Computed values

At the r2SCAN+rVV10 level, CH3COOH adsorbed on clean Cu2O(111) (coverage 0.81 × 10¹⁴ cm⁻², molecular state) shows a shortest O-Cu bond length between adsorbate and surface of 1.85 Å, a shortest O-H···O hydrogen bond length, from the adsorbate's H to the acceptor of 1.44 Å, a largest Δr(O–H) upon adsorption of 0.087 Å, a largest Δr(C–O) upon adsorption of -0.065 Å and a largest Δr(C–C) upon adsorption of -0.004 Å.
At the rev-vdW-DF2 level, CF2C(O)CHC(CF3)O adsorbed on Cu(111) shows a minimum adsorbate–surface O–Cu distance of 2.00 Å, a minimum adsorbate–surface C–Cu distance of 2.02 Å, a longest O-C bond length in the adsorbate of 1.27 Å, a maximum C-C bond length within the adsorbate of 1.55 Å and a longest C-F bond length in the adsorbate of 1.38 Å.